First-principles data

beta-silicon nitride, silicon-site aluminum next to silicon-site carbon (Al_Si–C_Si), most stable configuration of each charge state | DD-r²SCAN (remark: the pair may not be bound; the supercell may bias an open shell's anisotropy; not checked against measurements) | slope of the formation energy with tensile biaxial strain in the (001) plane (charge -2, Fermi level at the valence band top) 134 meV/% | slope of the formation energy with tensile strain under uniaxial stress along [100] (charge -2, Fermi level at the valence band top, minimum over orientations) 2 meV/% | slope of the formation energy with tensile strain under uniaxial stress along [100] (charge -2, Fermi level at the valence band top, maximum over orientations) 81 meV/%
alpha-aluminum oxide, aluminum-site hafnium next to aluminum-site hafnium (Hf_Al–Hf_Al), most stable configuration of each charge state | r2SCAN meta-GGA (remark: the spin is unsure; the supercell may bias an open shell's anisotropy; not checked against measurements) | slope of the formation energy with tensile biaxial strain in the (001) plane (charge 0) -529 meV/% | slope of the formation energy with tensile strain under uniaxial stress along [100] (charge 0, minimum over orientations) -228 meV/% | slope of the formation energy with tensile strain under uniaxial stress along [100] (charge 0, maximum over orientations) -161 meV/%
alpha-quartz SiO2 [P3221], C on Si's site next to S on O's site, in its lowest form at each charge | HSE06 hybrid DFT (remark: the supercell may bias an open shell's anisotropy; not checked against measurements) | slope of the formation energy with tensile biaxial strain in the (001) plane (charge +1, Fermi level at the valence band top) 19 meV/% | slope of the formation energy with tensile strain under uniaxial stress along [100] (charge +1, Fermi level at the valence band top, minimum over orientations) -43 meV/% | slope of the formation energy with tensile strain under uniaxial stress along [100] (charge +1, Fermi level at the valence band top, maximum over orientations) 64 meV/%
monoclinic hafnia [P21/c], hafnium-site calcium next to hafnium-site tantalum (Ca_Hf–Ta_Hf), most stable configuration of each charge state | r2SCAN meta-GGA (remark: the supercell may bias an open shell's anisotropy; not checked against measurements) | slope of the formation energy with tensile biaxial strain in the (001) plane (charge -2, Fermi level at the valence band top) -168 meV/% | slope of the formation energy with tensile strain under uniaxial stress along [100] (charge -2, Fermi level at the valence band top) -126 meV/%
beta-gallium(III) oxide, gallium-site beryllium next to a lithium interstitial defect (Be_Ga–Li_i), most stable configuration of each charge state | DD-r²SCAN (remark: the supercell may bias an open shell's anisotropy; not checked against measurements) | slope of the formation energy with tensile biaxial strain in the (001) plane (charge +1, Fermi level at the valence band top) 32 meV/% | slope of the formation energy with tensile strain under uniaxial stress along [100] (charge +1, Fermi level at the valence band top) -79 meV/%